Simulation summary

Formula & System & Theory & Remark & Result \\
\hline
gaseous Te(OH) & name: hydroxotellurium & ωB97X-D3(BJ) & - & harmonic frequency 1 of 3 (lowest to highest) 658 cm⁻¹; harmonic frequency 2 of 3 (lowest to highest) 1010 cm⁻¹; harmonic frequency 3 of 3 (lowest to highest) 3865 cm⁻¹ \\
H-saturated Si(100)-2×1 (two H per dimer, one on each Si) & band of the rock of CH3 bonded to N (mixed with the rock of CH3 bonded to C; the lower in wavenumber of 2 such; 5 modes per cell) at the reacting site after the step Si-H* + Hf(NEtMe)4 → Si-Hf(NEtMe)3* + HNEtMe, 1.2 nm² surface cell & DFT (PBEsol) & the product may have lower forms & intensity-weighted average harmonic wavenumber 1069 cm⁻¹ \\
amorphous SiO2 with 4.1 OH per nm² & band of the O-H stretch of hydrogen-bonded OH bonded to Si (the lower in wavenumber of 2 such; one mode per cell) at the reacting site before the step O-H* + SiMe3(NMe2) → O-SiMe2(NMe2)* + CH4, 1.5 nm² cell & r2SCAN+rVV10 & such values missed their lab check in r2SCAN+rVV10; one small patch, and a learned potential made the glass & harmonic vibrational wavenumber ν̃ 3443 cm⁻¹; harmonic vibrational frequency upon H-to-D isotopic substitution 2510 cm⁻¹ \\
2×1-reconstructed (100) face of germanium with each row consisting of identically oriented OH–Ge–Ge–H dimers & gain peak (mostly the O-H stretch of OH bonded to Ge) in the infrared difference spectrum (after less before, reacting groups only, field normal to the surface, 20 cm-1 line width) of the step O-H* + MoO2Cl2 → O-MoO2Cl* + HCl, 1.3 nm² surface cell & r2SCAN+rVV10 & the product may have lower forms & harmonic vibrational wavenumber ν̃ 3777 cm⁻¹ \\